Calculations on ordered Ba0.5Ca0.5TcO3 [R3, no. 146] with hybrid DFT (HSE06) yield a calculated band gap of 2.71 eV.
Calculations on Ge2ON2 [C2/c, no. 15] with hybrid DFT (HSE06) yield a calculated band gap of 3.95 eV.
With r2SCAN+U, we obtain for Cs2NiFeO4 [P-1] a calculated band gap of 1.95 eV.
With DFT (r2SCAN), we obtain for Cu6V12Si11 [C2/c, no. 15] (spin polarisation off) a calculated band gap of 0.00 eV.
With hybrid DFT (HSE06), we obtain for CO [Pnma, no. 62] a calculated band gap of 7.32 eV.
When SnO2 (phase not stated) is measured, the band gap is 3.6 eV (bulk, approximate). Calculations on SnO2 [P321] with r2SCAN+rVV10 yield a calculated band gap of 1.91 eV.
Calculations on Ti6Cr6Ge5Sb [P-62m] with DFT (r2SCAN) yield a calculated band gap of 0.00 eV.
Calculations on V3LaO6 [C2/m, no. 12] with hybrid DFT (HSE06) yield a calculated band gap of 2.41 eV.
Calculations on IrInFe2O6 [P-3m1, no. 164] with hybrid DFT (HSE06) yield a calculated band gap of 1.26 eV.
With hybrid DFT (HSE06), we obtain for FeSrN [Cmcm, no. 63] a calculated band gap of 0.73 eV.
Measurements on V2O5 (Pmmn) find a band gap of 2.17 eV (n-type, bulk oxide). Calculations on beta-V2O5 with r2SCAN+U yield a calculated band gap of 1.91 eV.
Calculations on Rb2NiSe3 [Pnma] with DFT (r2SCAN) yield a calculated band gap of 0.65 eV.
Calculations on Na15Sn4ReO18F2 [P-1] with hybrid DFT (HSE06) yield a calculated band gap of 3.88 eV.
Calculations on GeC [Pmma, no. 51] with r2SCAN+rVV10 yield a calculated band gap of 0.00 eV.
Calculations on Be6P3N [P1] with hybrid DFT (HSE06) yield a calculated band gap of 1.59 eV.
With hybrid DFT (HSE06), we obtain for NaBiAlOsO6 [R3] a calculated band gap of 1.92 eV.